With rev-vdW-DF2, we obtain for the transition state for diffusion of F into the Ni/Si-terminated NiSi(111) surface (axes b < a < c, 1.3 F atoms/nm², between its most stable site on the surface and that up to 2.15 Å deep) (remark: a whole plane shifted sideways, so it may depend on the slab's size; the saddle leads to a state with a displaced host atom) a perpendicular height of fluorine measured from the outermost atoms of the clean surface of -0.61 angstrom, a distance between F and the closest Si atom of 1.99 angstrom and a Bader effective charge of F of -0.91 e. Calculations on F absorbed interstitially beneath the Si-terminated (021) surface of C49 TiSi2 (axes a < c < b, the most weakly bound atom of an adsorbed layer of 9.8 F atoms/nm² (8 per cell), with the others left on the surface, most stable site up to 2.37 Å deep) with rev-vdW-DF2 (remark: the real surface would probably be partly covered by its own adatoms; a host atom moved far off its site; metastable, as a structure with a displaced host atom lies lower) yield a perpendicular height of fluorine measured from the outermost atoms of the clean surface of -1.13 angstrom, a distance between F and the closest Si atom of 2.02 angstrom, a distance between F and the closest Ti atom of 2.03 angstrom, a shortest distance from this fluorine atom to another fluorine atom of the layer of 2.48 angstrom and a Bader effective charge of F of -0.86 e.